SCAN run on Ga2InMn9 (space group P-62m, hexagonal) (remark: doubtful) finished: average DOS within approximately ±0.4 eV of the Fermi level = 0.858 states/eV per atom, near-EF spin polarization = -5.98 %, largest local magnetic moment (spin contribution) = 2.783 μB